DFT results

Task: estimate the TASK on r2SCAN geometries result for Zn2SnO4 (P4122) with Mo on 25% of the Sn sites (3.1×10²¹ cm⁻³) (periodic array of neutral dopants, at the undoped r2SCAN lattice, no spin-orbit coupling) (remark: not checked against measurements).
Answer: calculated mean energy of the second-lowest majority-spin Mo d level in the gap above the valence band edge 2.79 eV, calculated bottom of the second-lowest majority-spin Mo d level in the gap (above the valence band edge) 2.62 eV, calculated top of the second-lowest majority-spin Mo d level in the gap (above the valence band edge) 2.98 eV, percentage occupation of the second-lowest majority-spin Mo d-derived level in the band gap 0.0 % and share on Mo of the second-lowest majority-spin Mo d level in the gap 76 %

Q: What does LAK on r2SCAN geometries give for an O atom (bonded to 1 In and 2 Ga; 2.99 Å from the defect) at an O vacancy (charge 0; the missing O was bonded to 3 In and 1 Ga; nearest metals Ga at 1.8 Å, In at 2.0 Å, In at 2.0 Å, In at 2.8 Å and In at 3.6 Å) in a-In-Ga-O (cation ratio In:Ga = 1:2) (remark: such values missed their lab check; a learned potential made the glass)?
A: The ¹⁷O C_Q is 3.79 MHz.

Task: estimate the r²SCAN result for an In atom (neighbours O at 2.06, 2.09, 2.11, 2.17 and 2.19 Å; nearest metal Ga at 3.17 Å; 4.07 Å from the defect) at an O vacancy with one H 4.0 Å away (charge 0; as H on metal; the missing O was bonded to 2 In and 2 Zn; the metals nearest to the vacant site are Ga at 1.8 Å, In at 2.0 Å, Zn at 2.1 Å, Zn at 2.8 Å and Zn at 3.3 Å) in non-crystalline In–Ga–Zn oxide with [In]:[Ga]:[Zn] = 1:1:2 (remark: a learned potential made the glass; this form is never the stable one in HSE06).
Answer: integrated s spin density within the atom's PAW sphere 0.002 electrons, p component of the local spin magnetization in the PAW sphere 0.001 electrons and d-orbital spin population in the atom's PAW sphere 0.000 electrons

Q: What does r2SCAN+rVV10 give for the reaction CoCp(CO)2 → Co(C5H5)(CO)* + CO (neutral ligand's displacement) on β-Si₃N₄(0001), surface coverage 6.0 NH₂ nm⁻² and 6.0 NH nm⁻² (surface cell area 1.50 nm²) (remark: its electronic state is in doubt)?
A: The d(Co–N) at the TS (bond formed) is 2.28 angstrom, the TS bond length of the Co–C bond that is cleaved is 1.99 angstrom and the minimum possible magnitude of the imaginary frequency at the saddle point is 219 cm⁻¹.

Q: What does HSE06-D3(BJ)//r2SCAN+rVV10 give for the reaction N2H4 → NHNH2* + H* (dissociative adsorption) on bare InAs(110) (1.57 nm² cell) (remark: r2SCAN+rVV10 missed its lab check on barriers)?
A: The forward reaction barrier from the adsorbed state is 2.11 eV, the saddle-point energy relative to the separated reactants is 0.86 eV and the reverse barrier is 0.20 eV.

Q: What does PBEsol on HSE06 geometries give for a substitutional Ti impurity at the Ga site (Ti_Ga) in 3C-gallium phosphide (charge 0, spin 1/2, about D2 symmetry, nucleus: Ga with 4 P at 2.36 Å, 3.87 Å from the atom with the most spin, mean of 4 alike) (remark: another electronic state than HSE06's; the isotropic part lacks core polarization)?
A: The A_iso(⁶⁹Ga) is 1.52 MHz and the anisotropic part (A∥ − a_iso)/2 of the ⁶⁹Ga hyperfine interaction is -0.55 MHz.

Task: estimate the DD-PBE0 on HSE06 geometries result for a substitutional Y impurity at the Zr site (Y_Zr) in HZO (space group Pc) (polar orthorhombic phase, Hf and Zr in alternate (001) planes, charge 0, spin 1/2, about C1 symmetry, nucleus: Hf with 7 O at 2.05 to 2.21 Å, 2.16 Å from the atom with the most spin) (remark: a lower, rearranged state exists; the isotropic part lacks core polarization).
Answer: Hf-177 isotropic HFCC -19.8 MHz and dipolar ¹⁷⁷Hf hyperfine coupling constant T (A∥ = a_iso + 2T) 0.66 MHz

Task: estimate the HSE06 result for H interstitial near the interfaces of ZrO₂ on SiO₂ on Si(001) (0.7 Å into the amorphous SiO2 from interface 1, the upper (001) face of Si against SiO2, bonded to 2 Si at charge +1, bonded to 1 Zr at charge -1) (remark: one site in one model; its rebonding leaves an atom further out short of a bond).
Answer: net magnetic moment (spin only) in charge state 0 1 μ_B, shortest bond length of the H atom, to Si, charge state 0 1.482 angstrom, q_IAO(H), charge state 0 -0.18 e and largest atomic Hirshfeld spin population, on Si, charge state 0 0.51 μ_B